Computed values

dissociation of adsorbed Si2H6 into 2 adsorbed SiH3 on Rh(111) at a Cl precoverage of 6.0 nm⁻², 1.01 nm² cell by harmonic transition-state theory on r²SCAN+rVV10//rev-vdW-DF2 (remark: the same calculation in rev-vdW-DF2 missed its lab check on clean surfaces' barriers; it may split as it lands; the path may rise further; only an estimate, as no saddle converged; the slab's lower magnetic state isn't used; further bonds break past the saddle) → log₁₀ of the forward rate constant k_f (s⁻¹) at 200 °C 11.9, log₁₀ of the forward rate constant k_f (s⁻¹) at 300 °C 12.0, log₁₀ of the forward rate constant k_f (s⁻¹) at 400 °C 12.0
reaction Ir(MeCp)(cod)* → Ir(cyclo[C(CH2)CHCHCHCH])(cod)* + H* on Ir(111) precovered with 1.2 (MeCp) per nm², 1.61 nm² cell, cod: 1,5-cyclooctadiene by harmonic transition-state theory on r²SCAN+rVV10//rev-vdW-DF2 (remark: the same calculation in rev-vdW-DF2 missed its lab check on clean surfaces' barriers; may be too fast, as any rise to the separated fragments isn't counted) → log₁₀ of the forward rate constant k_f (s⁻¹) at 200 °C 4.9, log₁₀ of the forward rate constant k_f (s⁻¹) at 300 °C 6.2, log₁₀ of the forward rate constant k_f (s⁻¹) at 400 °C 7.2
CCHCHCO* dissociation to CCHCHC* + O* at the (111) surface of nickel by harmonic transition-state theory on rev-vdW-DF2 (remark: this method missed its lab check on barriers) → log₁₀ of the forward rate constant k_f (s⁻¹) at 200 °C 1.5, log₁₀ of the forward rate constant k_f (s⁻¹) at 300 °C 3.4, log₁₀ of the forward rate constant k_f (s⁻¹) at 400 °C 4.8, log10 of the reverse rate coefficient in s⁻¹ per surface site at 300 °C, for unit coverages of the reacting species 1.7
surface decomposition of AlHCl* to AlCl* + H* on the Al termination of RuAl(100) by harmonic transition-state theory on rev-vdW-DF2 (remark: this method missed its lab check on barriers) → log₁₀ of the forward rate constant k_f (s⁻¹) at 200 °C 4.1, log₁₀ of the forward rate constant k_f (s⁻¹) at 300 °C 5.7, log₁₀ of the forward rate constant k_f (s⁻¹) at 400 °C 6.8, log10 of the reverse rate coefficient in s⁻¹ per surface site at 300 °C, for unit coverages of the reacting species 10.4
elementary step HCOOH* + Cl* → HCOO* + HCl* on Cu(111) by harmonic transition-state theory on r²SCAN+rVV10//rev-vdW-DF2 (remark: the same calculation in rev-vdW-DF2 missed its lab check on barriers) → log10 of the forward rate coefficient in s⁻¹ per surface site at 200 °C, for unit coverages of the reactants 4.8, log10 of the forward rate coefficient in s⁻¹ per surface site at 300 °C, for unit coverages of the reactants 6.3, log10 of the forward rate coefficient in s⁻¹ per surface site at 400 °C, for unit coverages of the reactants 7.3, log10 of the reverse rate coefficient in s⁻¹ per surface site at 300 °C, for unit coverages of the reacting species 12.0
elementary step CCHCHCHC(C)CHC* + O* → CCHC(C)CHCHCC* + OH* on Ru(0001) by harmonic transition-state theory on optB88-vdW//rev-vdW-DF2 (remark: the same calculation in rev-vdW-DF2 missed its lab check on barriers) → log10 of the forward rate coefficient in s⁻¹ per surface site at 200 °C, for unit coverages of the reactants -6.5, log10 of the forward rate coefficient in s⁻¹ per surface site at 300 °C, for unit coverages of the reactants -3.0, log10 of the forward rate coefficient in s⁻¹ per surface site at 400 °C, for unit coverages of the reactants -0.5, log10 of the reverse rate coefficient in s⁻¹ per surface site at 300 °C, for unit coverages of the reacting species 6.2
splitting of Ti(CH3)2* into Ti(CH3)* and CH3* on the Al3Ti(110) surface with aluminum as the outermost layer by harmonic transition-state theory on rev-vdW-DF2 (remark: this method missed its lab check on barriers) → log₁₀ of the forward rate constant k_f (s⁻¹) at 200 °C 2.2, log₁₀ of the forward rate constant k_f (s⁻¹) at 300 °C 4.2, log₁₀ of the forward rate constant k_f (s⁻¹) at 400 °C 5.5, log10 of the reverse rate coefficient in s⁻¹ per surface site at 300 °C, for unit coverages of the reacting species 9.0
SiH2CH3* → SiHCH3* + H* on the Si-terminated tetragonal MoSi2(112) surface by harmonic transition-state theory on RPBE//rev-vdW-DF2 (remark: the saddle has no imaginary mode on a rigid slab) → log₁₀ of the forward rate constant k_f (s⁻¹) at 200 °C 6.6, log₁₀ of the forward rate constant k_f (s⁻¹) at 300 °C 7.4, log₁₀ of the forward rate constant k_f (s⁻¹) at 400 °C 8.0, log10 of the reverse rate coefficient in s⁻¹ per surface site at 300 °C, for unit coverages of the reacting species 6.8
dissociation of adsorbed CH3CHCH2 into adsorbed CH3CHCH and adsorbed H on the Si-terminated (021) surface of C49-TiSi2 (indexed with a < c < b) by harmonic transition-state theory on optB88-vdW//rev-vdW-DF2 (remark: the same calculation in rev-vdW-DF2 missed its lab check on barriers; the barrier may be too low, as DFT didn't follow the whole path) → log₁₀ of the forward rate constant k_f (s⁻¹) at 200 °C 4.7, log₁₀ of the forward rate constant k_f (s⁻¹) at 300 °C 6.1, log₁₀ of the forward rate constant k_f (s⁻¹) at 400 °C 7.1, log10 of the reverse rate coefficient in s⁻¹ per surface site at 300 °C, for unit coverages of the reacting species 3.2, log10 of the reaction probability per incident gas molecule at 300 °C -2.5
the reaction CCCCC* → CCC* + C2* on Mo(321) by harmonic transition-state theory on RPBE//rev-vdW-DF2 → log₁₀ of the forward rate constant k_f (s⁻¹) at 200 °C 7.4, log₁₀ of the forward rate constant k_f (s⁻¹) at 300 °C 8.5, log₁₀ of the forward rate constant k_f (s⁻¹) at 400 °C 9.2, log10 of the reverse rate coefficient in s⁻¹ per surface site at 300 °C, for unit coverages of the reacting species 2.7
CH3NH(ads) → CH3(ads) + NH(ads) on Al-terminated theta-CuAl2(001) by harmonic transition-state theory on RPBE//rev-vdW-DF2 → log₁₀ of the forward rate constant k_f (s⁻¹) at 200 °C -4.3, log₁₀ of the forward rate constant k_f (s⁻¹) at 300 °C -1.1, log₁₀ of the forward rate constant k_f (s⁻¹) at 400 °C 1.2, log10 of the reverse rate coefficient in s⁻¹ per surface site at 300 °C, for unit coverages of the reacting species -11.2
*SiH2N(C(CH3)(NCH3))(CH3) → *Me-amd + *SiH2 on RuSi(110) (CsCl type, Ru/Si-term.), Me-amd: N,N'-dimethylacetamidinate by harmonic transition-state theory on optB88-vdW//rev-vdW-DF2 (remark: the same calculation in rev-vdW-DF2 missed its lab check on barriers) → log₁₀ of the forward rate constant k_f (s⁻¹) at 200 °C 4.9, log₁₀ of the forward rate constant k_f (s⁻¹) at 300 °C 6.3, log₁₀ of the forward rate constant k_f (s⁻¹) at 400 °C 7.2, log10 of the reverse rate coefficient in s⁻¹ per surface site at 300 °C, for unit coverages of the reacting species 9.3
SiH2CH3* → CH3* + SiH2* on the Si-terminated HfSi(210) surface (b < c < a) by harmonic transition-state theory on RPBE//rev-vdW-DF2 (remark: the barrier may be far too high, as the path may not begin at the reactant's lowest pose) → log₁₀ of the forward rate constant k_f (s⁻¹) at 200 °C -1.2, log₁₀ of the forward rate constant k_f (s⁻¹) at 300 °C 1.3, log₁₀ of the forward rate constant k_f (s⁻¹) at 400 °C 3.0, log10 of the reverse rate coefficient in s⁻¹ per surface site at 300 °C, for unit coverages of the reacting species 9.3
Al(CH3)2F* fragmentation step giving Al(CH3)F* + CH3* on an IrAl(110) slab with an Al/Ir mixed termination by harmonic transition-state theory on RPBE//rev-vdW-DF2 → log₁₀ of the forward rate constant k_f (s⁻¹) at 200 °C 11.0, log₁₀ of the forward rate constant k_f (s⁻¹) at 300 °C 11.4, log₁₀ of the forward rate constant k_f (s⁻¹) at 400 °C 11.7, log10 of the reverse rate coefficient in s⁻¹ per surface site at 300 °C, for unit coverages of the reacting species 7.4, log10 of the reaction probability per incident gas molecule at 300 °C 0.0
surface decomposition of HCO* to CO* + H* on the Si termination of TaSi2(10-12) by harmonic transition-state theory on optB88-vdW//rev-vdW-DF2 (remark: the same calculation in rev-vdW-DF2 missed its lab check on barriers; the surface itself rearranges) → log₁₀ of the forward rate constant k_f (s⁻¹) at 200 °C 5.6, log₁₀ of the forward rate constant k_f (s⁻¹) at 300 °C 7.0, log₁₀ of the forward rate constant k_f (s⁻¹) at 400 °C 8.0, log10 of the reverse rate coefficient in s⁻¹ per surface site at 300 °C, for unit coverages of the reacting species 3.7
reaction (EtCp)* → cyclo[C(CHCH3)CHCHCHCH]* + H* on Al/Co-terminated CoAl(110) by harmonic transition-state theory on rev-vdW-DF2 (remark: this method missed its lab check on barriers) → log₁₀ of the forward rate constant k_f (s⁻¹) at 200 °C 11.1, log₁₀ of the forward rate constant k_f (s⁻¹) at 300 °C 11.3, log₁₀ of the forward rate constant k_f (s⁻¹) at 400 °C 11.5, log10 of the reverse rate coefficient in s⁻¹ per surface site at 300 °C, for unit coverages of the reacting species 6.5
the reaction Sc(Me-amd)Cp2* → Sc(CH3NC(CH3)NCH2)Cp2* + H* on Al/Sc-terminated Al3Sc(111), Me-amd: N,N'-dimethylacetamidinate by harmonic transition-state theory on rev-vdW-DF2 (remark: this method missed its lab check on barriers) → log₁₀ of the forward rate constant k_f (s⁻¹) at 200 °C 1.3, log₁₀ of the forward rate constant k_f (s⁻¹) at 300 °C 3.3, log₁₀ of the forward rate constant k_f (s⁻¹) at 400 °C 4.8, log10 of the reverse rate coefficient in s⁻¹ per surface site at 300 °C, for unit coverages of the reacting species 2.2, log10 of the reaction probability per incident gas molecule at 300 °C -5.5
reaction MoH* + H* → Mo* + H2* on Si-terminated Mo3Si(110) by harmonic transition-state theory on optB88-vdW//rev-vdW-DF2 (remark: the same calculation in rev-vdW-DF2 missed its lab check on barriers; the saddle is only one stage's, and another may be higher; DFT didn't follow the whole path) → log10 of the forward rate coefficient in s⁻¹ per surface site at 200 °C, for unit coverages of the reactants 5.1, log10 of the forward rate coefficient in s⁻¹ per surface site at 300 °C, for unit coverages of the reactants 6.6, log10 of the forward rate coefficient in s⁻¹ per surface site at 400 °C, for unit coverages of the reactants 7.7, log10 of the reverse rate coefficient in s⁻¹ per surface site at 300 °C, for unit coverages of the reacting species 7.1
surface reaction HCN_ads → CH_ads + N_ads on RhAl(110), Al/Rh termination by harmonic transition-state theory on rev-vdW-DF2 (remark: this method missed its lab check on barriers) → log₁₀ of the forward rate constant k_f (s⁻¹) at 200 °C -5.8, log₁₀ of the forward rate constant k_f (s⁻¹) at 300 °C -2.5, log₁₀ of the forward rate constant k_f (s⁻¹) at 400 °C -0.2, log10 of the reverse rate coefficient in s⁻¹ per surface site at 300 °C, for unit coverages of the reacting species 4.0, log10 of the reaction probability per incident gas molecule at 300 °C -7.9
the reaction NbI5* + H* → NbI4* + HI* on Si-terminated NbSi2(10-12) by harmonic transition-state theory on RPBE//rev-vdW-DF2 (remark: further bonds break past the saddle) → log10 of the forward rate coefficient in s⁻¹ per surface site at 200 °C, for unit coverages of the reactants -2.0, log10 of the forward rate coefficient in s⁻¹ per surface site at 300 °C, for unit coverages of the reactants 0.7, log10 of the forward rate coefficient in s⁻¹ per surface site at 400 °C, for unit coverages of the reactants 2.6
the reaction Al(CH3)2* → Al(CH3)* + CH3* on Al-terminated Al3Ta(110) by harmonic transition-state theory on optB88-vdW//rev-vdW-DF2 (remark: the same calculation in rev-vdW-DF2 missed its lab check on barriers; no saddle was found on the path) → log₁₀ of the forward rate constant k_f (s⁻¹) at 200 °C 11.0, log₁₀ of the forward rate constant k_f (s⁻¹) at 300 °C 11.7, log₁₀ of the forward rate constant k_f (s⁻¹) at 400 °C 12.1, log10 of the reverse rate coefficient in s⁻¹ per surface site at 300 °C, for unit coverages of the reacting species 13.1
CH3CHCH* → CH2CHCH* + H* on the Si-terminated tetragonal WSi2(112) surface by harmonic transition-state theory on RPBE//rev-vdW-DF2 → log₁₀ of the forward rate constant k_f (s⁻¹) at 200 °C 2.0, log₁₀ of the forward rate constant k_f (s⁻¹) at 300 °C 3.7, log₁₀ of the forward rate constant k_f (s⁻¹) at 400 °C 4.9, log10 of the reverse rate coefficient in s⁻¹ per surface site at 300 °C, for unit coverages of the reacting species 5.5
reaction Mo((CH3)3CN)2(N(CH3)2)(NH)* → Mo((CH3)3CN)2(HN(CH3)2)N* on Mo/N-terminated β-Mo2N(001) by harmonic transition-state theory on optB88-vdW//rev-vdW-DF2 (remark: the same calculation in rev-vdW-DF2 missed its lab check on barriers; the program warned about an electronic state; a much lower path may exist) → log₁₀ of the forward rate constant k_f (s⁻¹) at 200 °C -8.2, log₁₀ of the forward rate constant k_f (s⁻¹) at 300 °C -4.4, log₁₀ of the forward rate constant k_f (s⁻¹) at 400 °C -1.7, log10 k_b(300 °C) in s⁻¹, backward reaction 7.0
SiI3OC(CH3)(CHC(CH3)(O))* → SiI2OC(CH3)(CHC(CH3)(O))* + I* on Co/Si-terminated CoSi(100) by harmonic transition-state theory on RPBE//rev-vdW-DF2 (remark: a lower, chelated state may have been missed) → log₁₀ of the forward rate constant k_f (s⁻¹) at 200 °C 11.6, log₁₀ of the forward rate constant k_f (s⁻¹) at 300 °C 11.9, log₁₀ of the forward rate constant k_f (s⁻¹) at 400 °C 12.1
surface reaction Ti(NH)F3_ads → TiNF3_ads + H_ads on TiN(100), N/Ti termination by harmonic transition-state theory on optB88-vdW//rev-vdW-DF2 (remark: the same calculation in rev-vdW-DF2 missed its lab check on barriers) → log₁₀ of the forward rate constant k_f (s⁻¹) at 200 °C -2.5, log₁₀ of the forward rate constant k_f (s⁻¹) at 300 °C 0.1, log₁₀ of the forward rate constant k_f (s⁻¹) at 400 °C 2.0, log10 of the reverse rate coefficient in s⁻¹ per surface site at 300 °C, for unit coverages of the reacting species 6.9
dissociation of adsorbed SiF2I2 into adsorbed SiFI2 and an adsorbed F atom on Si-terminated MnP-type RhSi(011) (axes b < a < c) by harmonic transition-state theory on RPBE//rev-vdW-DF2 (remark: the path may rise further; only an estimate, as no saddle converged; further bonds break past the saddle; the reactant is unbound in this method, so this means little) → log₁₀ of the forward rate constant k_f (s⁻¹) at 200 °C 8.4, log₁₀ of the forward rate constant k_f (s⁻¹) at 300 °C 9.0, log₁₀ of the forward rate constant k_f (s⁻¹) at 400 °C 9.4
CH3CH(CH3)NC(CH3)O* dissociation to CH3CH(CH2)NC(CH3)O* + H* at the (0001) surface of cobalt by harmonic transition-state theory on optB88-vdW//rev-vdW-DF2 (remark: the same calculation in rev-vdW-DF2 missed its lab check on barriers) → log₁₀ of the forward rate constant k_f (s⁻¹) at 200 °C 4.8, log₁₀ of the forward rate constant k_f (s⁻¹) at 300 °C 6.1, log₁₀ of the forward rate constant k_f (s⁻¹) at 400 °C 7.1, log10 of the reverse rate coefficient in s⁻¹ per surface site at 300 °C, for unit coverages of the reacting species 6.9
reaction CH2NH* → CH2N* + H* on Si-terminated ZrSi2(021) (axes c < a < b) by harmonic transition-state theory on RPBE//rev-vdW-DF2 → log₁₀ of the forward rate constant k_f (s⁻¹) at 200 °C 1.6, log₁₀ of the forward rate constant k_f (s⁻¹) at 300 °C 3.7, log₁₀ of the forward rate constant k_f (s⁻¹) at 400 °C 5.2, log10 of the reverse rate coefficient in s⁻¹ per surface site at 300 °C, for unit coverages of the reacting species 0.2, log10 of the reaction probability per incident gas molecule at 300 °C -4.6
the reaction CH2CH* → CH2* + CH* on W(110) by harmonic transition-state theory on r²SCAN+rVV10//rev-vdW-DF2 (remark: the same calculation in rev-vdW-DF2 missed its lab check on barriers) → log₁₀ of the forward rate constant k_f (s⁻¹) at 200 °C 4.6, log₁₀ of the forward rate constant k_f (s⁻¹) at 300 °C 6.1, log₁₀ of the forward rate constant k_f (s⁻¹) at 400 °C 7.2, log10 of the reverse rate coefficient in s⁻¹ per surface site at 300 °C, for unit coverages of the reacting species -1.9